{"compound": "ScLiB2C2", "space_group": "P-6m2, No. 187", "method": "a learned potential, which relaxed it where DFT didn't", "volume, as a learned potential alone relaxes it [Å³ per atom]": 8.24, "formation energy, as a learned potential alone relaxes it [eV per atom]": -0.522, "energy above rivals, as a learned potential alone relaxes it [meV per atom]": 57}
{"compound": "NiLaC", "space_group": "P4/mmm, No. 123", "method": "a learned potential, which relaxed it where DFT didn't", "volume, as a learned potential alone relaxes it [Å³ per atom]": 17.56, "formation energy, as a learned potential alone relaxes it [eV per atom]": -0.236, "energy above rivals, as a learned potential alone relaxes it [meV per atom]": 88}
{"compound": "PdLa2O2", "space_group": "I4/mmm, No. 139", "method": "a learned potential, which relaxed it where DFT didn't", "volume, as a learned potential alone relaxes it [Å³ per atom]": 20.24, "formation energy, as a learned potential alone relaxes it [eV per atom]": -2.675, "energy above rivals, as a learned potential alone relaxes it [meV per atom]": 111}
{"compound": "AuNaK2Te", "space_group": "P4/nmm, No. 129", "method": "the learned potential PET-MAD, at its own relaxed structure and not DFT's", "volume, as a learned potential alone relaxes it [Å³ per atom]": 34.81, "formation energy, as a learned potential alone relaxes it [eV per atom]": -0.810, "energy above rivals, as a learned potential alone relaxes it [meV per atom]": 79}
{"compound": "Ta3Ir2Si3", "space_group": "Cmcm", "method": "a learned potential, which relaxed it where DFT didn't", "volume, as a learned potential alone relaxes it [Å³ per atom]": 14.88, "formation energy, as a learned potential alone relaxes it [eV per atom]": -0.673, "energy above rivals, as a learned potential alone relaxes it [meV per atom]": 104}
{"compound": "Ti3AsSe5", "space_group": "P31m, No. 157", "method": "a learned potential, which relaxed it where DFT didn't", "volume, as a learned potential alone relaxes it [Å³ per atom]": 20.68, "formation energy, as a learned potential alone relaxes it [eV per atom]": -1.029, "energy above rivals, as a learned potential alone relaxes it [meV per atom]": 112}
{"compound": "CuLu2S4", "space_group": "Fd-3m, No. 227", "method": "a learned potential, which relaxed it where DFT didn't", "volume, as a learned potential alone relaxes it [Å³ per atom]": 21.69, "formation energy, as a learned potential alone relaxes it [eV per atom]": -1.638, "energy above rivals, as a learned potential alone relaxes it [meV per atom]": 126}
{"compound": "Ba2LiS2Br2", "space_group": "I4/mmm, No. 139", "method": "a learned potential, which relaxed it where DFT didn't", "volume, as a learned potential alone relaxes it [Å³ per atom]": 27.06, "formation energy, as a learned potential alone relaxes it [eV per atom]": -2.025, "energy above rivals, as a learned potential alone relaxes it [meV per atom]": 134}
{"compound": "Mo2Tc4CoGe", "space_group": "Pmmm", "method": "a learned potential, which relaxed it where DFT didn't", "volume, as a learned potential alone relaxes it [Å³ per atom]": 14.00, "formation energy, as a learned potential alone relaxes it [eV per atom]": 0.024, "energy above rivals, as a learned potential alone relaxes it [meV per atom]": 105}
{"compound": "Zr4Sb3", "space_group": "I-43d, No. 220", "method": "a learned potential, which relaxed it where DFT didn't", "volume, as a learned potential alone relaxes it [Å³ per atom]": 22.39, "formation energy, as a learned potential alone relaxes it [eV per atom]": -0.807, "energy above rivals, as a learned potential alone relaxes it [meV per atom]": 43}
{"compound": "IrNiLa2Si2", "space_group": "Imm2, No. 44", "method": "the learned potential PET-OMATPES, at its own relaxed structure and not DFT's", "volume, as a learned potential alone relaxes it [Å³ per atom]": 21.10, "formation energy, as a learned potential alone relaxes it [eV per atom]": -0.895, "energy above rivals, as a learned potential alone relaxes it [meV per atom]": 33}
{"compound": "Y5Ca2As5", "space_group": "I4/mmm, No. 139", "method": "a learned potential, which relaxed it where DFT didn't", "volume, as a learned potential alone relaxes it [Å³ per atom]": 27.60, "formation energy, as a learned potential alone relaxes it [eV per atom]": -1.441, "energy above rivals, as a learned potential alone relaxes it [meV per atom]": 38}
{"compound": "TiLaN2", "space_group": "P4/nmm, No. 129", "method": "a learned potential, which relaxed it where DFT didn't", "volume, as a learned potential alone relaxes it [Å³ per atom]": 14.22, "formation energy, as a learned potential alone relaxes it [eV per atom]": -1.514, "energy above rivals, as a learned potential alone relaxes it [meV per atom]": 107}
{"compound": "SrLaNi4SiP3", "space_group": "P4mm", "method": "a learned potential, which relaxed it where DFT didn't", "volume, as a learned potential alone relaxes it [Å³ per atom]": 15.48, "formation energy, as a learned potential alone relaxes it [eV per atom]": -0.899, "energy above rivals, as a learned potential alone relaxes it [meV per atom]": 57}
{"compound": "NiSi4P5", "space_group": "I-4, No. 82", "method": "a learned potential, which relaxed it where DFT didn't", "volume, as a learned potential alone relaxes it [Å³ per atom]": 17.26, "formation energy, as a learned potential alone relaxes it [eV per atom]": -0.166, "energy above rivals, as a learned potential alone relaxes it [meV per atom]": 91}
{"compound": "Mg4Rh8As3", "space_group": "Pm-3m", "method": "a learned potential, which relaxed it where DFT didn't", "volume, as a learned potential alone relaxes it [Å³ per atom]": 14.36, "formation energy, as a learned potential alone relaxes it [eV per atom]": -0.399, "energy above rivals, as a learned potential alone relaxes it [meV per atom]": 177}
{"compound": "CuI", "space_group": "C2/m", "method": "a learned potential, which relaxed it where DFT didn't", "volume, as a learned potential alone relaxes it [Å³ per atom]": 26.69, "formation energy, as a learned potential alone relaxes it [eV per atom]": -0.285, "energy above rivals, as a learned potential alone relaxes it [meV per atom]": 34}
{"compound": "TcCaN2", "space_group": "P6_3/mmc, No. 194", "method": "a learned potential, which relaxed it where DFT didn't", "volume, as a learned potential alone relaxes it [Å³ per atom]": 11.16, "formation energy, as a learned potential alone relaxes it [eV per atom]": -0.435, "energy above rivals, as a learned potential alone relaxes it [meV per atom]": 103}
{"compound": "La2CaSb2Te3", "space_group": "I4/mmm, No. 139", "method": "a learned potential, which relaxed it where DFT didn't", "volume, as a learned potential alone relaxes it [Å³ per atom]": 31.13, "formation energy, as a learned potential alone relaxes it [eV per atom]": -1.517, "energy above rivals, as a learned potential alone relaxes it [meV per atom]": 64}